1. 2nd TS for Si-O cleavage with HF2⁻(aq) as the etching species and the Si(OSiH3)2(OH)-OSiH3 cluster standing in for SiO2, 3 further explicit waters, etchant at 1 mol/L, associative path; at this point: H transfer: ωB97M-V/SMD//B3LYP-D4 WBI(Si–O_leaving) 0.44, central Si atomic charge (IAO) 1.90 e, q_IAO(leaving O) -0.91 e
2. third transition state in the aqueous cleavage of the Si-O bond of Si(OH)3-OZr(OH)3 (a cluster model of a silicate of Zr) by water (helped by H3PO4), 3 further explicit waters, etchant at 1 mol/L, associative path; at this point: Si-O breaks: ωB97M-V/SMD//B3LYP-D4 WBI(Si–O_leaving) 0.25, central Si atomic charge (IAO) 1.90 e, q_IAO(leaving O) -0.85 e
3. the first intermediate in the aqueous cleavage of the Si-O bond of Si(OH)2-O in the ring Si(OH)2O(Si(OH)2O)3 (a cluster model of SiO2) by water, 3 further explicit waters, in pure water, associative path; at this point: adduct: ωB97M-V/SMD//B3LYP-D4 WBI(Si–O_leaving) 0.58, central Si atomic charge (IAO) 1.89 e, q_IAO(leaving O) -1.03 e
4. the third intermediate in the aqueous cleavage of the Si-O bond of Si(OSiH3)F2-OSiH3 (a cluster model of SiO2) by water (helped by H3PO4), 3 further explicit waters, etchant at 1 mol/L, associative path; at this point: adduct: ωB97M-V/SMD//B3LYP-D4 WBI(Si–O_leaving) 0.42, central Si atomic charge (IAO) 1.97 e, q_IAO(leaving O) -0.87 e
5. third intermediate in the aqueous cleavage of the Si-O bond of SiF3-OSi(OH)3 (a cluster model of SiO2) by two HF, 3 further explicit waters, etchant at 1 mol/L, its parts already together, associative path; at this point: adduct: ωB97M-V/SMD//B3LYP-D4 WBI(Si–O_leaving) 0.35, central Si atomic charge (IAO) 2.02 e, q_IAO(leaving O) -0.84 e
6. second intermediate in the aqueous cleavage of the Si-O bond of SiF2-O in the ring SiF2O(SiH2O)3 (a cluster model of SiO2) by F⁻, 3 further explicit waters, etchant at 1 mol/L, associative path; at this point: adduct: ωB97M-V/SMD//B3LYP-D4 WBI(Si–O_leaving) 0.54, central Si atomic charge (IAO) 1.93 e, q_IAO(leaving O) -1.01 e
7. the intermediate in the aqueous cleavage of the Si-O bond of Si(OH)3-OSi(OH)3 (a cluster model of SiO2) by HF2⁻, 1 further explicit water, etchant at 1 mol/L, associative path; at this point: adduct: ωB97M-V/SMD//B3LYP-D4 WBI(Si–O_leaving) 0.66, central Si atomic charge (IAO) 1.91 e, q_IAO(leaving O) -1.03 e, Wiberg bond index of the newly formed Si–F bond 0.46
8. second transition state in the aqueous cleavage of the Si-O bond of SiH-O at a corner of the cage Si4O6, whose other corners bear H (a cluster model of hydrogen silsesquioxane) by HF, 3 further explicit waters, etchant at 1 mol/L, associative path; at this point: Si-O breaks and 2 H transfers: ωB97M-V/SMD//B3LYP-D4 WBI(Si–O_leaving) 0.44, central Si atomic charge (IAO) 1.65 e, q_IAO(leaving O) -1.01 e